Crystal	Symmetry	Case	Method	Remark	Result
titanium trialuminide	I4/mmm	Bi-for-Ti substitution	r²SCAN	not checked against measurements	solution energy (against bulk Bi and bulk Ti) 4.44 eV
4H-SiC	P63mc	B on C's site next to interstitial F, 4H polytype, charge -1, spin 1/2, on the quasi-cubic site of C, about Cs symmetry, nucleus: Si with 3 C at 1.88 to 1.90 Å and 1 B at 1.91 Å, 1.91 Å from the atom with the most spin	HSE06	this charge is never the stable one; the isotropic part lacks core polarization	principal ²⁹Si hyperfine value (smallest in size) -19.8 MHz; principal ²⁹Si hyperfine value (middle in size) -20.5 MHz; principal ²⁹Si hyperfine value (largest in size) -52.1 MHz
cluster of 2 Re atoms on the bare monoclinic HfO2(-111) surface	-	lowest-energy 3D or upright configuration	r²SCAN+rVV10	the heaped form may be barely stable, or a saddle	shortest Re-Re distance within the cluster 2.13 Å; shortest distance to a surface O atom 2.05 Å; net Bader charge on the cluster 0.28 e; net Hirshfeld spin moment on the cluster 1.9 μB; adhesion energy against the free cluster frozen in this shape (positive if bound) 3.26 eV
amorphous In-Ga-Zn oxide (In:Ga:Zn = 4:1:1)	-	O atom (bonded to 2 In, 1 Ga and 1 Zn at 1.82 to 2.30 Å), defect-free, quenched sample 6	LAK on r²SCAN geometries	such values missed their lab check; a learned potential made the glass	quadrupole coupling C_Q of ¹⁷O -1.79 MHz